Q: What does LDA give for HfWVIrO8 in Pmmm (remark: doubtful)?
A: The alloy formation enthalpy from the Pmmm parent compounds HfWV₂O₈ and HfWIr₂O₈ is 13.33 meV per atom.